Formula	Symmetry	Case	Theory	Remark	Result
Ti-site-substituted SrTiO3 in the perovskite structure (4 Hf per 8 f.u.)	-	one quasi-random cell, stress-free, space group Cc	DFT-LDA	not checked against measurements; its symmetry isn't settled	calculated band-gap energy 2.5 eV
polar orthorhombic (Pca21) ZrO2 with Ga on 12.5% of the cation sites and compensating vacancies on 3.12% of the O sites	-	stress-free, one quasi-random Zr28Ga4O62 cell, uniform polarization reversal with oxygen crossing the cation planes, through Pbcm	HSE06 on r2SCAN+rVV10 geometries	the polar phase is strongly distorted; includes an atom's hop to another site	calculated band-gap energy (at the transition state) 5.0 eV
zinc blende GaN doped with 33.3% Yb on the cation sites	-	zero stress, one Ga32Yb16N48 special quasirandom structure (SQS)	GGA-PBEsol	the same calculation in HSE06 missed its lab check; 4f levels left out	calculated band-gap energy (counting any defect levels) 1.9 eV
orthorhombic Pca2_1 ZrO2 with Gd and Ti on 12.5% and 6.25% of the cation sites and compensating V_O on 3.12% of the O sites	-	zero stress, single Zr26Gd4Ti2O62 SQS, homogeneous polarization switching via Pbcm, O ions crossing the cation planes	HSE06 on r2SCAN+rVV10 geometries	the polar phase is strongly distorted; 4f levels left out	calculated band-gap energy (at the transition state) 4.7 eV
wurtzite Al0.75Sc0.25N with Ga on 16.7% of the cation sites	-	(0001) film at +3% biaxial strain, one quasi-random Al28Sc12Ga8N48 cell	HSE06 on r2SCAN+rVV10 geometries	this method missed its lab check	calculated band-gap energy (counting any defect levels) 4.2 eV
tetragonal (P42/nmc) HfO2 doped with Sn on 6.25% of the cation sites, plus uncompensated vacancies on 3.12% of the O sites	-	zero stress, one Hf30Sn2O62 special quasirandom structure (SQS)	DFT-LDA	not checked against measurements	calculated band-gap energy (counting any defect levels) 2.7 eV
monoclinic HfO2, space group P21/c, doped with aluminum (6.25% of cation sites) and containing 1.56% compensating oxygen vacancies	-	epitaxially strained to the (001) plane of the polar phase at +3% biaxial strain, in its own lowest-energy orientation, single Hf30Al2O63 SQS	HSE06 on r2SCAN+rVV10 geometries	not checked against measurements	calculated band-gap energy (counting any defect levels) 5.7 eV
perovskite LaAlO3	-	(001) film at -1% biaxial strain, space group I4/mcm	DD-PBE0 on r2SCAN+rVV10 geometries	not checked against measurements	calculated band-gap energy 5.2 eV
layered hexagonal (held flat) ZnO with Li on 8.33% of the cation sites and In on 8.33% of the cation sites	-	stress-free, one quasi-random Zn40Li4In4O48 cell	r²SCAN	the same calculation in HSE06 missed its lab check	calculated band-gap energy (counting any defect levels) 1.1 eV
RP-phase Sr3Ti2O7	-	(001) film at -3% biaxial strain, space group Ccce	DD-PBE0 on r2SCAN+rVV10 geometries	not checked against measurements	calculated band-gap energy 4.0 eV
perovskite SrTiO3 with 4 Ba for Sr in 8 formula units	-	one quasi-random cell, (001) film at +2% biaxial strain, space group Ama2	DD-PBE0 on r2SCAN+rVV10 geometries	not checked against measurements; for one orientation of the dopants	calculated band-gap energy 3.8 eV
Sc-doped tetragonal (P42/nmc) ZrO2 with Sc on 6.25% of cation sites and compensating vacancies on 1.56% of O sites	-	epitaxially strained to the (001) plane of the polar phase at -3% biaxial strain, in its own lowest-energy orientation, single Zr30Sc2O63 SQS	r2SCAN+rVV10	not checked against measurements	calculated band-gap energy (counting any defect levels) 4.3 eV
wurtzite GaN doped with 20.8% B on the cation sites	-	σ = 0, Ga38B10N48 SQS (one configuration), lowest path found for P reversal of 48 f.u., no constraint on the path	HSE06 on r2SCAN+rVV10 geometries	-	calculated band-gap energy (at the transition state) 3.6 eV
(100)-oriented anatase TiO2/ZrO2 superlattice	-	1/1 cation-plane stacking, zero stress, P21/m symmetry	DD-PBE0 on r2SCAN+rVV10 geometries	not checked against measurements	calculated band-gap energy 4.4 eV
layered hexagonal (held flat) AlN with B on 25% of the cation sites	-	stress-free, one quasi-random Al36B12N48 cell	HSE06 on r2SCAN+rVV10 geometries	this method missed its lab check	calculated band-gap energy (counting any defect levels) 4.4 eV
antipolar orthorhombic (Pbca) ZrO2 co-doped with 12.5 cat.% Gd and 12.5 cat.% Ta	-	zero stress, one Zr24Gd4Ta4O64 special quasirandom structure (SQS)	DFT-LDA	not checked against measurements; 4f levels left out	calculated band-gap energy (counting any defect levels) 3.4 eV
anatase-type TiO2 with Ti-site co-doping by 1 La and 1 V per 8 formula units	-	most stable of the configurations tested, unstressed, monoclinic Cm	r2SCAN+rVV10	not checked against measurements; functionals give different space groups	calculated band-gap energy 2.3 eV
polar Pca2₁ Hf0.5Zr0.5O2 containing Ca on 3.12% of cation sites together with compensating O-site vacancies on 1.56% of O sites	-	uniform switching through the tetragonal structure, (111) film, ε_biax = -1%, one quasirandom Zr16Hf15CaO63 cell	HSE06 on r2SCAN+rVV10 geometries	-	calculated band-gap energy (at the transition state) 5.4 eV
anatase-type TiO2 containing 1 oxygen vacancy and 2 Ti-site Er for every 8 formula units	-	lowest in energy of the arrangements tried, cell shape and volume relaxed, space group P1	HSE06 on r2SCAN+rVV10 geometries	not checked against measurements; the anatase cell is probably only metastable; the anatase cell is partly reconstructed; 4f levels left out	calculated band-gap energy 4.5 eV
wurtzite-structure GaN containing 8.33 at.% magnesium and 8.33 at.% silicon relative to total cations	-	(0001) epitaxial film, -2% biaxial strain, alloy modeled by one Ga40Mg4Si4N48 SQS	HSE06 on r2SCAN+rVV10 geometries	this method missed its lab check	calculated band-gap energy (counting any defect levels) 3.2 eV
wurtzite AlN with In on 16.7% of the cation sites	-	(0001) film at -1% biaxial strain, one quasi-random Al40In8N48 cell, uniform polarization reversal through the layered hexagonal structure	HSE06 on r2SCAN+rVV10 geometries	-	calculated band-gap energy (at the transition state) 3.8 eV
rutile TiO2 supercell (24 formula units) containing 1 oxygen vacancy and 2 Ga substituting for Ti	-	lowest arrangement found, stress-free, space group Amm2	DD-PBE0 on r2SCAN+rVV10 geometries	not checked against measurements	calculated band-gap energy 3.1 eV
planar-constrained hexagonal h-AlN with 4.17% of the cations replaced by Y	-	zero stress, one Al46Y2N48 special quasirandom structure (SQS)	GGA-PBEsol	the same calculation in HSE06 missed its lab check	calculated band-gap energy (counting any defect levels) 3.1 eV
5-layer stack of MoS2 in AbA CaC AbA CaC AcA stacking	-	stacking order: bottom → top, anions: uppercase	optB86b-vdW	not checked against measurements	calculated band-gap energy 1.0 eV
Hf0.5Zr0.5O2 + 6.25 at.% Sc (cation basis), orthorhombic Pbca, antipolar, with 1.56% of O sites empty to balance the dopant charge	-	epitaxially strained to the (111) plane of the polar phase at +3% biaxial strain, in its own lowest-energy orientation, single Hf15Zr15Sc2O63 SQS	HSE06 on r2SCAN+rVV10 geometries	not checked against measurements	calculated band-gap energy (counting any defect levels) 5.3 eV
perovskite SrTiO3	-	(111) film at +2% biaxial strain, space group Cc	HSE06 on r2SCAN+rVV10 geometries	not checked against measurements; functionals give different space groups	calculated band-gap energy 3.6 eV
polar Pca2₁ HfO2 containing Co on 6.25% of cation sites together with compensating O-site vacancies on 3.12% of O sites	-	zero stress, one Hf30Co2O62 special quasirandom structure (SQS)	HSE	not checked against measurements	calculated band-gap energy (counting any defect levels) 4.4 eV
wurtzite GaN doped with 16.7% La on the cation sites	-	(0001) epitaxial film, -2% biaxial strain, alloy modeled by one Ga40La8N48 SQS	DFT-LDA	the same calculation in HSE06 missed its lab check	calculated band-gap energy (counting any defect levels) 1.4 eV
ZrBr2	R-3	-	r2SCAN+rVV10//rev-vdW-DF2	has imaginary modes; open d shells are described poorly without a U; on a k-mesh that can miss the band edges	calculated band-gap energy 0.2 eV
stack of α-In2Se3 (fourfold side down), α-In2Se3 (fourfold side down) and α-In2Se3 (fourfold side up) (bottom to top) in AbBcA BcCaB CbAaC stacking	-	stacking order: bottom → top, anions: uppercase	HSE06 on r2SCAN+rVV10 geometries	not checked against measurements	calculated band-gap energy 0.2 eV
rutile TiO2 with 1 Si for Ti in 8 formula units	-	(101) film clamped to the lattice of MoO2, space group P1	DD-PBE0 on r2SCAN+rVV10 geometries	not checked against measurements	calculated band-gap energy 3.7 eV
wurtzite-structure GaN containing 4.17 at.% zinc and 2.08 at.% niobium relative to total cations	-	σ = 0, Ga45Zn2NbN48 SQS (one configuration), lowest path found for P reversal of 48 f.u., no constraint on the path	HSE06 on r2SCAN+rVV10 geometries	-	calculated band-gap energy (at the transition state) 2.9 eV